Computed values

[HSE06] tetragonal Fe₂LaSi₂ [I4/mmm]: lowest ω_opt(Γ) (< 0 if imaginary) = 133.7 cm^-1
[r2SCAN] tetragonal Al₂GaN₃ [I4/mmm], at 10 GPa: average volume per atom = 8.3 A^3/atom